Simulation summary

LDA run on SiO2 [Fddd], +1% biaxial strain in the (001) plane finished: hole effective mass m_h* harmonically averaged over directions = 2.268 m_e
PBEsol run on hafnium titanium tin oxide HfTiSn2O8 [P3m1], +0.5% uniaxial strain along [0001] finished: hole effective mass m_h* harmonically averaged over directions = 3.001 m_e, E_strained − E_unstrained = 0.119 meV per atom, stress along the uniaxial loading direction (positive for tension) = 0.272 GPa